Formula & Symmetry & Method & Result \\
\hline
Hf$_{2}$Fe$_{3}$Zn & P6$_{3}$/mmc & r2SCAN + SOC & orbital moment μ$_{L}$ of Hf for spins parallel to the c axis -0.033 Bohr magnetons; orbital moment μ$_{L}$ of Fe for spins parallel to the c axis 0.045 Bohr magnetons; Hf orbital moment for magnetization along the a axis -0.023 Bohr magnetons \\
CrHfN & P4/nmm & r2SCAN + SOC & orbital moment μ$_{L}$ of Cr for spins parallel to the c axis -0.019 Bohr magnetons; Cr orbital moment for magnetization along the a axis -0.008 Bohr magnetons; Hf orbital moment for magnetization along the a axis -0.014 Bohr magnetons \\
Nb6MnFe & I4/mmm & r2SCAN + SOC & orbital moment μ$_{L}$ of Mn for spins parallel to the c axis 0.008 Bohr magnetons; Mn orbital moment for magnetization along the a axis 0.006 Bohr magnetons \\
CaLaFeO$_{4}$ & I4mm & r2SCAN + SOC & orbital moment μ$_{L}$ of Fe for spins parallel to the c axis 0.016 Bohr magnetons; orbital magnetic moment of iron with spins along [110] 0.016 Bohr magnetons \\
Rb$_{2}$CrBrCl$_{3}$ & Aea2 & r2SCAN + SOC & orbital moment μ$_{L}$ of Cr for spins parallel to the c axis -0.011 Bohr magnetons; Cr orbital moment for magnetization along the a axis -0.013 Bohr magnetons; Br orbital moment for magnetization along the a axis 0.003 Bohr magnetons \\
Y$_{3}$BeCrS$_{7}$ & P6$_{3}$ & r2SCAN + SOC & orbital moment μ$_{L}$ of Cr for spins parallel to the c axis -0.013 Bohr magnetons; Cr orbital moment for magnetization along the a axis -0.013 Bohr magnetons \\
Sr$_{2}$ZnRhO$_{6}$ & R$\bar{3}$ & r2SCAN + SOC & orbital moment per Rh atom for M ∥ [0.84 −0.47 1] 0.011 Bohr magnetons; orbital moment per O atom for M ∥ [0.84 −0.47 1] 0.006 Bohr magnetons; orbital moment per Rh atom for M ∥ [1 −0.74 −0.30] 0.012 Bohr magnetons; orbital moment per O atom for M ∥ [1 −0.74 −0.30] 0.006 Bohr magnetons \\
KMnScTe$_{3}$ & Cmcm & r2SCAN + SOC & orbital moment per Mn atom for M ∥ [−0.08 1 0] 0.041 Bohr magnetons; orbital moment per Mn atom for M ∥ [1 0.01 0] 0.042 Bohr magnetons \\
Sc6MnZn5 & Immm & r2SCAN + SOC & Mn orbital moment for magnetization along the a axis 0.015 Bohr magnetons; orbital moment μ$_{L}$ of Mn for spins parallel to the c axis 0.013 Bohr magnetons \\
MgCoCrS$_{4}$ & Imma & r2SCAN + SOC & m$_{orb}$(Cr) for M ∥ b -0.017 Bohr magnetons; Cr orbital moment for magnetization along the a axis -0.016 Bohr magnetons \\
CoRhIrPt & P4mm & r2SCAN + SOC & Ir orbital moment for magnetization along the a axis -0.001 Bohr magnetons; Pt orbital moment for magnetization along the a axis 0.075 Bohr magnetons \\
V6MoFe & Cmmm & r2SCAN + SOC & m$_{orb}$(Mo) for M ∥ b 0.001 Bohr magnetons; m$_{orb}$(Fe) for M ∥ b 0.037 Bohr magnetons; orbital moment μ$_{L}$ of Mo for spins parallel to the c axis 0.002 Bohr magnetons; orbital moment μ$_{L}$ of Fe for spins parallel to the c axis 0.041 Bohr magnetons \\